{"compound": "K5CuSb2", "space_group": "R-3m", "method": "r2SCAN+rVV10", "shear modulus [GPa]": 6.0, "tensile modulus [GPa]": 16.2, "Poisson's ratio": 0.35, "crystal density [g/cc]": 2.99, "K [GPa]": 18.5, "universal elastic anisotropy (AU)": 13}
{"compound": "Ba2AgZn4Ga3", "space_group": "P-4m2", "method": "DFT (r2SCAN)", "shear modulus [GPa]": 26.7, "tensile modulus [GPa]": 68.5, "Poisson's ratio": 0.28, "crystal density [g/cc]": 6.38, "K [GPa]": 52.6, "universal elastic anisotropy (AU)": 0.65}